Computed values

Formula & Symmetry & System & Functional & Remark & Surface energy [J/m²] \\
\hline
AlHfNbO6 & P42nm & (100) surface, 7.0 Å film & r2SCAN & - & 1.4 \\
YPtPdIn & F$\bar{4}$3m & (110) surface plane, d$_{slab}$ = 11.8 Å & HSE06 & doubtful: it includes the strain energy of another functional's geometry & 1.1 \\
Nb$_{5}$Ru$_{3}$ & P4/mmm & (110) surface plane, d$_{slab}$ = 9.0 Å & PBEsol & - & 2.4 \\
ordered Hf$_{0.5}$Ti$_{0.5}$N & R$\bar{3}$m & (11$\bar{2}$0) surface plane, d$_{slab}$ = 7.7 Å & PBEsol & - & 3.0 \\
Au$_{2}$Al & Pnma & (100) surface plane, d$_{slab}$ = 6.8 Å & r2SCAN & doubtful: it includes the strain energy of another functional's geometry & 1.2 \\
HfPt$_{2}$ & I4/mmm & (110) surface plane, d$_{slab}$ = 12.1 Å & PBEsol & - & 1.6 \\
ScMoB$_{2}$ & Amm2 & (010) surface plane, d$_{slab}$ = 9.7 Å & HSE06 & doubtful: it includes the strain energy of another functional's geometry & 3.4 \\
Na$_{2}$Ta$_{2}$SeS$_{3}$ & P3m1 & (11$\bar{2}$0) surface plane, d$_{slab}$ = 6.8 Å & r2SCAN & doubtful: it includes the strain energy of another functional's geometry & 1.2 \\